| Crystal | System | Theory | Remark | Segregation energy from a substitutional site in bulk Cu (negative if bound) [eV] |
|---|---|---|---|---|
| Co dopant in an asymmetrical Σ9 [1-10] (111)/(-1-15) tilt grain boundary of FCC Cu | substituting for Cu 1.2 Å from the boundary plane, one solute atom per 1.00 nm² | r2SCAN | this method missed its lab check | 0.02 |